DFT results

compound  space group  case  functional  remark  result
Mo_i in amorphous Ga2O3  -  in the +5 charge state, mean over the most stable site of each cell  DFT-r2SCAN  a learned potential made the glass  net atomic charge of Mo from Bader analysis 2.58 e; total spin moment of the cell 1 μ_B
bare β-Mo2N(001)  -  surface Mo atom (bonded to 2 N; 0.4 Å below the surface's top heavy atom; one of 8 alike)  r2SCAN on r2SCAN+rVV10 geometries  -  Bader charge on Mo in the ground state 0.61 e; final-state partial charge on Mo from Bader analysis, including the charge of the core hole 0.20 e
substitutional Mo on the Ta site in amorphous TaN  -  arithmetic mean over sites  DFT-r2SCAN  a learned potential made the glass  net atomic charge of Mo from Bader analysis 1.16 e; V_Bader(Mo) 13.2 Å^3; magnetic moment of Mo 0.0 μ_B; minimum interatomic distance to Mo 2.06 angstrom
p(2×1)-O/Mo(110) (0.5 ML, threefold hollow)  -  surface Mo atom (bonded to O and 10 Mo, and to F of the adsorbate; 1.2 Å below the adsorbate-free surface's top heavy atom; one of 2 alike) beside reacted HF (split into F (on Mo) and H (on Mo)), surface coverage 0.89 nm⁻²  r2SCAN on r2SCAN+rVV10 geometries  other products may be lower  Bader charge on Mo in the ground state 0.50 e; final-state partial charge on Mo from Bader analysis, including the charge of the core hole 0.06 e; initial-state Mo 3d5/2 CLS range over like atoms (max − min) 0.10 eV
bare (0001)-oriented cobalt surface  -  Mo atom (in MoO2; bonded to 2 O, and to 3 Co of the surface) of the adsorbed product of the step MoO2Cl* → MoO2* + Cl* (earlier: MoO2Cl2 dissociates at its bond to Cl), surface coverage 1.19 nm⁻²  r2SCAN on r2SCAN+rVV10 geometries  the product may have lower forms  Bader charge on Mo in the ground state 1.51 e; final-state partial charge on Mo from Bader analysis, including the charge of the core hole 1.11 e; local spin magnetic moment on Mo in the ground state -0.09 μ_B; m_spin at the Mo site (core hole present) 0.66 μ_B; Bader electrons gained by the adsorbate upon core-hole creation (overestimates the charge transfer) 1.21
amorphous Si3N4 surface with 4.3 NH2 and 4.3 NH groups per nm²  -  Mo atom (bonded to 4 N, and to N of the surface) of intact adsorbed Mo(NMe2)4, surface coverage 0.86 nm⁻²  r2SCAN on r2SCAN+rVV10 geometries  one small patch, and a learned potential made the glass; the surface is metastable, as it has a lower form; partly dissociated, with a bond stretched by over 18%; a bond of the surface opens  Bader charge on Mo in the ground state 1.81 e; final-state partial charge on Mo from Bader analysis, including the charge of the core hole 1.60 e; Bader electrons gained by the adsorbate upon core-hole creation (overestimates the charge transfer) 0.21
hydroxylated monoclinic ZrO2(001) surface (7.5 bridging OH/nm²)  -  Mo atom (in ClMoO2; bonded to 2 O and Cl, and to 3 O of the surface) of the adsorbed product of the step O-H* + MoO2Cl2 → O-MoO2Cl* + HCl, surface coverage 0.93 nm⁻²  r2SCAN on r2SCAN+rVV10 geometries  the product may have lower forms  Bader charge on Mo in the ground state 2.68 e
Cu  Fm-3m  substitutional Mo on the Cu site at the (111) extrinsic stacking fault  DFT-r2SCAN  -  Q_Bader(Mo), site nearest the fault plane 0.57 e; shortest interatomic distance from Mo at the site adjacent to the fault plane (closest site) 2.566 angstrom; Bader charge on Mo in the bulk-like region far from the fault 0.56 e; distance between Mo and its closest neighboring atom, far from the fault 2.567 angstrom; ΔV_rel at a site remote from the fault plane 5.6 Å^3